{"compound": "ZrBrCl", "system": "Se substituting for Cl in a sheet, 12.5% Se", "method": "HISS", "remark": "doubtful: the step to a band edge, which was taken from another method's bands, may not hold here", "ionization potential (IP) [eV]": 4.93}